DFT results

r2SCAN meta-GGA gives NbSiC₂ (R3m, no. 160) a resistivity times mean free path, ρλ (in the basal plane) of 15.34 10⁻¹⁶ Ω m² and a resistivity times mean free path, ρλ (along c) of 13.21 10⁻¹⁶ Ω m².